Computed values

wurtzite AlN in P6$_{3}$mc, ($\mathrm{V_{Al}}$ + $\mathrm{Si_{Al}}$) complex, charge -1, C1 symmetry, local vibrational mode: the only one, mainly a stretch of N-Si; DFT-r2SCAN; modal KE fraction (N neighbour, 1.68 Å from defect Si): 0.68; fractional contribution of the defect's silicon atom to the kinetic energy of the mode: 0.22; vibration angle of the defect's Si atom with respect to the c-axis: 68 degrees
gas-phase reaction RuCl2Br2⁻ → RuClBr2⁻ + Cl; ωB97M-V//ωB97X-D3(BJ) (remark: not checked against measurements); energy change on dissociation at 0 K: 2.66 eV
H-elimination step cyclo[CH$_{2}$CH$_{2}$CH$_{2}$CH$_{2}$CH$_{2}$CH$_{2}$CH$_{2}$CH$_{2}$]* → cyclo[CH$_{2}$CH$_{2}$CH$_{2}$CH$_{2}$CH$_{2}$CH$_{2}$CH$_{2}$CH]* + H* on an Ru(0001) slab; harmonic transition-state theory on RPBE//rev-vdW-DF2; log10 of the backward rate constant in site⁻¹ s⁻¹ at 300 °C and unit coverages: 8.1; log10 of the reactive sticking probability at 300 °C: -15.9
partially Br-substituted Si(100)-(2×1):H (one H per dimer atom, 3.4 H nm⁻² exchanged for Br), 1.18 nm² cell; r2SCAN+rVV10; average Bader charge on added Br atoms coordinated to 1 Si: -0.69 e; mean Br-Si bond length for added Br bonded to 1 Si: 2.244 angstrom